{"formula": "ZnInGaO4", "sg": "R3m", "case": "Re on In's site, in the growth that favours it most, with chemical potentials relative to the elements of 0 eV for Re and -0.93 eV for In", "xc": "r²SCAN with HSE06 band edges", "remark": "not checked against measurements", "defect formation energy at the valence band maximum (q = +3) [eV]": -4.31, "defect formation energy at the valence band maximum (q = +2) [eV]": -3.31, "defect formation energy at the valence band maximum (q = +1) [eV]": -1.81, "formation energy for EF in the middle of the band gap [eV]": -0.30}
{"formula": "hawleyite (CdS)", "case": "Mgᵢ, in the growth that favours it most, with chemical potentials relative to the elements of -1.74 eV for Mg", "xc": "r²SCAN with HSE06 band edges + a hydrogenic model with r²SCAN's band mass", "remark": "a lower state may be missing; not checked against measurements", "defect formation energy at the valence band maximum (q = +1) [eV]": 0.13, "defect formation energy at the valence band maximum (q = 0) [eV]": 2.21}
{"formula": "bixbyite In₂O₃", "case": "Sn(In), on the 8a site with 6 O neighbours at a mean 2.18 Å, in the growth that favours it most, with chemical potentials relative to the elements of 0 eV for Sn and -0.42 eV for In", "xc": "r²SCAN with HSE06 band edges + a hydrogenic model with r²SCAN's band mass", "remark": "not checked against measurements", "defect formation energy at the valence band maximum (q = 0) [eV]": -0.52}
{"formula": "rhombohedral YOF", "case": "W(Y), in the growth that favours it most, with chemical potentials relative to the elements of 0 eV for W and -4.87 eV for Y", "xc": "r²SCAN with HSE06 band edges", "remark": "the defect may not keep this charge in a larger cell; an unsure finite-size correction; not checked against measurements", "defect formation energy at the valence band maximum (q = -5) [eV]": 33.99}
{"formula": "trigonal LiNbO₃", "case": "F(O), in the growth that favours it most, with chemical potentials relative to the elements of -4.34 eV for F and -3.56 eV for O", "xc": "r²SCAN with HSE06 band edges + a polaron self-interaction correction", "remark": "not checked against measurements", "defect formation energy at the valence band maximum (q = 0) [eV]": 0.76}
{"formula": "InAl7N8", "sg": "Cm", "case": "Ni on Al's site, an ordered alloy, on the 2a site with 4 N neighbours at a mean 1.91 Å, with chemical potentials relative to the elements of -0.6 eV for Ni and -3.06 eV for Al", "xc": "r²SCAN with HSE06 band edges", "remark": "the defect may not keep this charge in a larger cell; an unsure finite-size correction; not checked against measurements", "defect formation energy at the valence band maximum (q = +3) [eV]": 2.27}
{"formula": "rhombohedral Pb₂ZrTiO₆", "sg": "R3m, #160", "case": "Cr(Zr), in the growth that favours it most, with chemical potentials relative to the elements of -3.9 eV for Cr and -8.27 eV for Zr", "xc": "r²SCAN with HSE06 band edges", "remark": "not checked against measurements", "defect formation energy at the valence band maximum (q = +2) [eV]": -2.01, "defect formation energy at the valence band maximum (q = +1) [eV]": -0.83, "defect formation energy at the valence band maximum (q = 0) [eV]": 0.41, "defect formation energy at the valence band maximum (q = -1) [eV]": 1.76}
{"formula": "LiNbO3-type LiTaO₃", "case": "Si(O), in the growth that favours it most, with chemical potentials relative to the elements of -0.76 eV for Si and -4.2 eV for O", "xc": "r²SCAN with HSE06 band edges", "remark": "not checked against measurements", "defect formation energy at the valence band maximum (q = +4) [eV]": -11.72, "defect formation energy at the valence band maximum (q = +3) [eV]": -7.23, "defect formation energy at the valence band maximum (q = +2) [eV]": -3.13, "defect formation energy at the valence band maximum (q = +1) [eV]": 1.57, "defect formation energy at the valence band maximum (q = 0) [eV]": 6.10, "defect formation energy at the valence band maximum (q = -1) [eV]": 10.97}